cubic AlRhY4 (F-43m)
functional: DFT (r2SCAN)
elastic shear modulus: 32 GPa
Young's modulus of elasticity: 83 GPa

Fe5B2 (Cmmm)
functional: DFT (r2SCAN)
volume per atom: 9.7 Å³/atom

monoclinic SnGaInO5 (P2/m)
functional: r2SCAN+rVV10
net spin moment: 0.00 Bohr magnetons per atom

trigonal AuPd2Te6 (P-31m)
functional: optB86b-vdW
net spin moment: 0.00 Bohr magnetons per atom

rhombohedral Lu4Ba3O9 (R3), (10-17) surface
functional: DFT (r2SCAN)
surface energy: 1.11 J m⁻²

tetragonal ordered CdSn0.5Si0.5As2 (I-4)
functional: r2SCAN+rVV10, at 300 K with vibrations
vibrationally corrected r²SCAN volume at 300 K: 25.92 Å³/atom

monoclinic IrSr2NaO6 (P2_1/c), element: Ir
functional: PBEsol+U+V
average linear-response Hubbard U: 5.02 eV
mean extended Hubbard parameter V for metal–ligand pairs (linear response): 1.25 eV
d-state share of the valence band edge calculated with PBEsol+U+V: 16 %

orthorhombic Ti3P (Cmcm)
functional: DFT (r2SCAN)
theoretical density: 4.69 g/cc
energy relative to competing phases: 30 meV/atom
E_coh per atom: 5.26 eV atom⁻¹
D(E_F): 0.77 per eV per atom
measured: Ti3P (P42/n): density 4.64 g/cm³ (X-ray)

tetragonal Sc5BS4 (I4/m)
functional: DFT (r2SCAN)
net spin moment: 0.00 Bohr magnetons per atom

SrAgP (P63/mmc), temperature: 300, doping: 20
functional: a constant relaxation time in r2SCAN with spin-orbit coupling
thermopower at 300 K for electron doping of 10²⁰ cm⁻³ within the constant scattering time approximation: -244 μV K⁻¹
constant-relaxation-time thermoelectric power for 10²⁰ holes/cm³ at 300 K: 61 μV K⁻¹

orthorhombic InBi3O6 (Cmc2_1)
functional: HSE06 with spin-orbit coupling where it matters, over all directions
electron effective mass: 0.71 m_e

tetragonal GaTl2Ho5 (I4/mcm), (411) surface
functional: DFT (r2SCAN)
surface energy: 1.14 J m⁻²